Calculated properties

Ag7IrF12 (P-1, No. 2) was studied in DFT-r2SCAN, where its nearest-neighbour Ir–F distance equals 1.92 angstrom and its nearest-neighbour Ag–F distance equals 2.24 angstrom.